Calculated properties

pristine Ru(0001), reaction RuCp2 → C10H9Ru* + H* (by C-H scission; RuCp2 = bis(cyclopentadienyl)ruthenium) at a full inhibitor layer of 3-hexyne (bound by hexyne → C6H9* + ½ H2; 3.2 per nm²), 1.57 nm² cell | r2SCAN+rVV10 (remark: the inhibitors move aside, over an unknown barrier) | Bader atomic charge of the C atom taking part in the reaction, at the transition state -0.28 e | Bader atomic charge of the H atom taking part in the reaction, at the transition state 0.03 e
pristine W(110), reaction Ru(EtCp)2 → C14H17Ru* + H* (by C-H scission; Ru(EtCp)2 = bis(ethylcyclopentadienyl)ruthenium) at a full inhibitor layer of butanethiol (bound by BuSH → C4H9* + S* + ½ H2; 2.7 per nm²), 1.48 nm² cell | r2SCAN+rVV10 (remark: an unconfirmed saddle; the inhibitors move aside, over an unknown barrier) | Bader atomic charge of the C atom taking part in the reaction, at the transition state -0.32 e | Bader atomic charge of the H atom taking part in the reaction, at the transition state -0.11 e